First-principles data

Crystal, Case, Functional, Remark, Result
amorphous oxide with a metal composition of In:Ga:Zn = 1:3:2, "Ga atom (neighbours O at 1.81, 1.82 and 1.87 Å; H at 1.65 Å; nearest metal Ga at 2.81 Å; 1.65 Å from the defect) at an O vacancy holding one H (charge +1; as H on metal; the missing O was bonded to 3 Ga; nearest metals Ga at 1.7 Å, Ga at 2.0 Å, Ga at 2.2 Å, Ga at 3.5 Å and Ga at 3.5 Å)", LAK on r2SCAN geometries, such values missed their lab check; a learned potential made the glass, quadrupole interaction constant C_Q of the ⁷¹Ga nucleus 20.3 MHz; quadrupolar asymmetry parameter ηQ 0.41
unmodified silver (111), "ordered monolayer of the thiol C2H6S (R-SH → RS* + ½ H2, R = ethyl), 5.56 molecules per nm², 2 per cell", rev-vdW-DF2, not checked against measurements, work function of the bare surface 4.77 eV
nitrogen incorporated in place of oxygen in a low-density amorphous InGaZnO4 network (mass density 5.53 g/cm³), "at an O site originally bonded to Ga at 1.88 Å, Zn at 1.96 Å, Zn at 2.03 Å, Zn at 2.12 Å, Fermi level at the conduction band minimum, against ½N2 and ½O2", DFT-r2SCAN, "a learned potential made the glass; not checked against measurements, and a related check on crystals missed; one site in one model", defect formation energy E^f[X^q] for q = -1 3.70 eV
gaseous pentakis(dimethylamido)tantalum (Ta(NMe2)5), "Ta atom (bonded to 5 N), isolated molecule", r2SCAN ΔSCF on r2SCAN+rVV10 geometries, "its lab check passed, but lacked some of these elements; its calibration, in a metal, may not carry over; less sure for a transition metal in a compound", "EB(Ta 4f7/2) (E_vac = 0, calibrated to one experimental line) 29.38 eV"
"free-standing α-Al2O3(01-12) slab (corundum, R-3c) with 8 cation layers", "indexed on a 4.8 × 4.8 × 13.0 Å cell, with 1 HCl taken up on each face per 24 Å² cell", r2SCAN+rVV10, not checked against measurements, "interlayer relaxation between cation layers 1 and 2 relative to the bulk (numbered from the surface, averaged over both faces) 0.6 %; interlayer relaxation between cation layers 2 and 3 relative to the bulk (numbered from the surface, averaged over both faces) 0.8 %; interlayer relaxation between cation layers 3 and 4 relative to the bulk (numbered from the surface, averaged over both faces) -0.4 %; interlayer relaxation between cation layers 4 and 5 relative to the bulk (numbered from the surface, averaged over both faces) 0.0 %"
gas-phase reaction TiI4 + H2O → TiI3(OH) + HI, -, r2SCAN-D4//PBE0-D3(BJ), not checked against measurements; the barrier from the reactants' complex may be much higher, "apparent enthalpy barrier of the single step at 298 K, relative to infinitely separated reactants 31.7 kJ mol⁻¹"
single Cd atom on freestanding monolayer h-BN with one N vacancy, "where it lands from above, in a periodic sheet of 71 atoms", HSE06+rVV10 on r2SCAN+rVV10 geometries, -, "HOMO level, with the atom-side vacuum level as zero -4.02 eV; LUMO energy referenced to vacuum at the atom-bearing face -2.58 eV"
Cl-atom loss on electron ionization of gaseous InCl(NH2)2 (products: In(NH2)2⁺ + Cl + 2 e⁻), -, B2GP-PLYP-D3(BJ)//ωB97X-D3(BJ), not checked against measurements, thermodynamic threshold energy at 0 K 10.66 eV
bare W(110) slab, "reaction [S]* + Hf(OiPr)4 → OiPr* + [S]Hf(OiPr)3* (Hf(OiPr)4 = tetraisopropoxohafnium) at a full inhibitor layer of butanethiol (bound by BuSH → C4H9* + S* + ½ H2; 2.7 per nm²), 1.48 nm² cell, gas at 10 Pa", transition-state theory on rev-vdW-DF2//r2SCAN+rVV10, "not checked against measurements; an unconfirmed saddle; its electronic state is in doubt; the product can fall back, so it assumes a further step that takes 1 s; with estimated vibrations", "lg(r_net / s⁻¹) per site, competing pathways excluded, T = 150 °C -21.0; lg(r_net / s⁻¹) per site, competing pathways excluded, T = 250 °C -20.6; lg(r_net / s⁻¹) per site, competing pathways excluded, T = 350 °C -20.3"
4H-SiC (P63mc) doped with germanium to 3.0×10²¹ cm⁻³ (6.25% of the carbon sites), "periodic array of neutral dopants, site beside 4 Si (hexagonal), at the undoped r2SCAN lattice, site symmetry 3m, no spin-orbit coupling", HSE06 on r2SCAN geometries, "not checked against measurements; another form is close in energy, and other methods may prefer it; the valence band edge is ill-defined", calculated mean energy of the second-lowest impurity band in the gap (above the valence band edge) 0.85 eV; calculated bottom of the second-lowest impurity band in the gap (above the valence band edge) -0.17 eV; calculated top of the second-lowest impurity band in the gap (above the valence band edge) 1.57 eV; filling of the second-lowest impurity band in the gap 100 %; share on Ge of the second-lowest impurity band in the gap 34 %; share on Ge's neighbors of the second-lowest impurity band in the gap 27 %
alpha-quartz silicon(IV) oxide, "S_{O}–Vac_{O} pair, net spin 0 μB at charge 0 and 1 μB at charge -1", DD-r2SCAN, the same atoms are lower as another defect, mass-weighted atomic displacement between the relaxed 0 and -1 charge states 4.65 amu^½ Å; maximum displacement of any atom between the q = 0 and q = -1 geometries 0.43 Å
freestanding (010)-oriented monoclinic HfO2 (P21/c) thin film with a thickness of 6 cation layers, "2×1 cell, bare", r2SCAN+rVV10, not checked against measurements, mean nearest-neighbor cation–anion distance in cation layer 1 from the surface (two-face average) 2.078 Å; mean nearest-neighbor cation–anion distance in cation layer 2 from the surface (two-face average) 2.128 Å; mean nearest-neighbor cation–anion distance in cation layer 3 from the surface (two-face average) 2.118 Å